Compound & Symmetry & Case & Theory & Result \\
\hline
Mn2Co2SiGe & P-3m1 & 2 + 2 superlattice & PBEsol+DMFT & largest persistent d-electron local moment in the paramagnet 2.607 μ_B; maximum instantaneous local moment of a d shell 2.993 μ_B \\
ordered Mo₀.₅W₀.₅Al₅ & P312 & superlattice with 1/1 periodicity & PBEsol+DMFT & largest persistent d-electron local moment in the paramagnet 0.070 μ_B; maximum instantaneous local moment of a d shell 1.726 μ_B; quasiparticle mass renormalization 1.031 \\
Fe2Co2PtNi & P6/mmm & 2 + 2 superlattice & PBEsol+DMFT & largest persistent d-electron local moment in the paramagnet 1.821 μ_B; maximum instantaneous local moment of a d shell 2.385 μ_B \\
NbIrSi & Pnma & - & PBEsol+DMFT & largest persistent d-electron local moment in the paramagnet 0.068 μ_B; maximum instantaneous local moment of a d shell 1.717 μ_B; quasiparticle mass renormalization 1.070 \\